Simulation summary

* B2NP (No. 187): PET-OMat-S (machine-learned potential) (remark: doubtful: it includes the strain energy of another functional's geometry) formation energy per atom 0.13 eV per atom
* In2Ga2AsBi3 (No. 160): DFT (PBE) formation energy per atom -0.03 eV per atom
* Pd3Ni3GeSi2 (No. 174): DFT (PBE) formation energy per atom -0.56 eV per atom
* TaMo (Pm-3m): DFT (PBEsol) formation energy per atom -0.19 eV per atom